Within r2SCAN meta-GGA, Cs<sub>6</sub>BiTeF (F-43m, no. 216) is found to have a magnetic moment of 0.00 μB/atom.
LiMg<sub>5</sub>NiCrO<sub>8</sub> (Immm, no. 71) was studied in r2SCAN+rVV10, where its magnetic moment equals 0.31 μB/atom.
SnGeS<sub>2</sub> (P2<sub>1</sub>/c, no. 14) was studied in r2SCAN+rVV10, where its magnetic moment equals 0.00 μB/atom.
Rb2SrS4 (I-42d) was studied in r2SCAN meta-GGA, where its magnetic moment equals 0.00 μB/atom.
MgNb<sub>2</sub>Ni<sub>3</sub>Sn<sub>3</sub> (I-4m2, no. 119) was studied in r2SCAN meta-GGA, where its magnetic moment equals 0.00 μB/atom.
KOsNBr4 (P4/nmm) was studied in DFT (PBE), where its magnetic moment equals 0.00 μB/atom.
Within r2SCAN+D4, Y<sub>3</sub>O<sub>3</sub>BrCl<sub>2</sub> (Cmme, no. 67) is found to have a magnetic moment of 0.00 μB/atom.
CeGdSc2O6 (#11) was studied in r2SCAN+U (remark: the magnetic order is undecided), where its magnetic moment equals 0.00 μB/atom.
Within r2SCAN+D4, H2IBrO2 (#2) is found to have a magnetic moment of 0.00 μB/atom.
BaMnCoP2 (Cmme) was studied in r2SCAN meta-GGA (remark: the magnetic order is undecided), where its magnetic moment equals 0.40 μB/atom.
K4Zr3Sn2S10 (C2) was studied in r2SCAN+rVV10, where its magnetic moment equals 0.00 μB/atom.
Within r2SCAN meta-GGA, Li<sub>2</sub>Be<sub>11</sub>H<sub>24</sub> (Cc, no. 9) is found to have a magnetic moment of 0.00 μB/atom.
Ni<sub>6</sub>AlP<sub>2</sub> (P-62m, no. 189) was studied in r2SCAN meta-GGA, where its magnetic moment equals 0.00 μB/atom.
Within HSE06 hybrid DFT, Ag<sub>2</sub>GeTe<sub>3</sub> (Cc, no. 9) is found to have a magnetic moment of 0.00 μB/atom.
Within r2SCANh, chromium dioxide (CrO<sub>2</sub>) (C2/m, no. 12) is found to have a magnetic moment of 0.67 μB/atom. Measurements on CrO2 (rutile, P42/mnm) find a saturation moment per atom of 0.667 μB.
Ca5Mg4In (P4/m) was studied in r2SCAN meta-GGA, where its magnetic moment equals 0.00 μB/atom.